HfHgTe₂ (P3m1, #156) / DFT (PBEsol) / lowest zone-center optical phonon frequency (negative if imaginary) 18.43 1/cm